DFT results

formula  symmetry  theory  Re(ε) at 633 nm  ε″(633 nm)
monoclinic La₄BiSb₂As  P2/m, #10  r2SCAN+rVV10  8.4  8.6
cubic Zr₄Ru₇Si₆  Im3̄m, #229  r²SCAN  27  30
Sc2ZrNiCu2In3  Amm2  r²SCAN  -0.36  25
La3Rh3Bi4  I-43d  r2SCAN+rVV10  4.7  9.5
YFe3Ge2  P63/mmc  r²SCAN  -4.6  17
hexagonal Ti₄ZnSnN₂  P6̄m2, #187  r²SCAN  -0.23  20
orthorhombic Ca₂Cu₂Zn  Immm, #71  r²SCAN  -12  8.3
tetragonal NbPd₆Sb  P4/mmm, #123  r²SCAN  0.98  31
hexagonal Ni₆ZnAl  P6̄m2, #187  r²SCAN  -13  22
orthorhombic TbRuSi  Pnma, #62  r²SCAN  4.3  19
tetragonal Ca₂Pd₄AlSi₃  P4̄m2, #115  r²SCAN  -11  11
trigonal Hf₃V₈W  P3m1, #156  r²SCAN  -1.9  35
monoclinic Ca₃Pd₄Zn₂  C2/m, #12  r²SCAN  -4.5  9.1
orthorhombic Zr₂Pt  Pnma, #62  r²SCAN  2.8  20
orthorhombic ScOsB₂  Pnma, #62  r²SCAN  8.6  24
cubic Np₂N₃  Ia3̄, #206  r²SCAN  6.7  6.4